| crystal | space group | measured | functional | bulk modulus [GPa] |
|---|---|---|---|---|
| Pt<sub>3</sub>Si<sub>2</sub> | Cmcm | - | GGA-PBEsol | 223 |
| Ga<sub>2</sub>S<sub>5</sub> | C2/m | - | r2SCAN+rVV10 | 25 |
| ThGeTe | I4/mmm | - | r2SCAN+rVV10 | 82 |
| BiInS | C2/m | - | r2SCAN+rVV10 | 19 |
| BaBe2Si2O7 | Pmn21 | - | r2SCAN+rVV10 | 97 |
| In<sub>5</sub>As<sub>3</sub>Se<sub>3</sub> | Pmm2 | - | r²SCAN | 36 |
| Heusler ScNi<sub>2</sub>Ga | - | - | r²SCAN | 147 |
| TlCu3Te3 | R-3 | - | r²SCAN | 30 |
| FeUO<sub>4</sub> | Pca2<sub>1</sub> | - | r2SCAN+U | 129 |
| Nb<sub>8</sub>Rh<sub>23</sub>Zn | P4/mmm | - | r²SCAN | 266 |
| Ca<sub>3</sub>CoRhO<sub>6</sub> | C2/c | - | r2SCAN+U | 127 |
| MnTaO<sub>4</sub> | P2/c | - | r2SCAN+U | 189 |
| wurtzite GaSb | P63mc | GaSb (F-43m): bulk modulus 56 GPa (polycrystal, 298 K) | r2SCAN+rVV10 | 56 |
| SrPt(PO<sub>4</sub>)<sub>2</sub> | C2/m | - | r2SCAN+rVV10 | 83 |
| Sr<sub>3</sub>Al<sub>3</sub>N<sub>5</sub> | P-1 | - | r²SCAN | 113 |
| LaCuIn<sub>5</sub> | P4/mmm | - | r²SCAN | 59 |
| NbFe<sub>7</sub>Co<sub>24</sub> | Pm-3m | - | r²SCAN | 203 |
| La<sub>2</sub>NiSi | Amm2 | - | r²SCAN | 62 |
| TiNiSi-type MnCoGe | - | - | r²SCAN | 152 |
| Mg<sub>2</sub>InSbN<sub>4</sub> | Pmn2<sub>1</sub> | - | r2SCAN+rVV10 | 134 |
| HfZrO4 | P21 | - | r²SCAN | 197 |
| Ti<sub>5</sub>VC<sub>3</sub> | C2/m | - | r²SCAN | 141 |
| BaRh<sub>2</sub>P<sub>2</sub> | I4/mmm | - | r²SCAN | 94 |
| Fe<sub>8</sub>Al<sub>3</sub> | R-3m | - | GGA-PBEsol | 176 |